DFT results

DD-PBE0 on HSE06 geometries gives a fluorine–manganese defect pair (F_i–Mn_Ga) in wurtzite GaN (charge +2, spin 1/2, about Cs symmetry, nucleus: Ga with 4 N at 1.90 to 2.03 Å, 3.51 Å from the atom with the most spin) (remark: may be spin-contaminated; the isotropic part lacks core polarization) a gallium-69 contact hyperfine constant of 33.8 MHz and a ⁶⁹Ga anisotropic hyperfine parameter b (A∥ = a + 2b) of -1.54 MHz.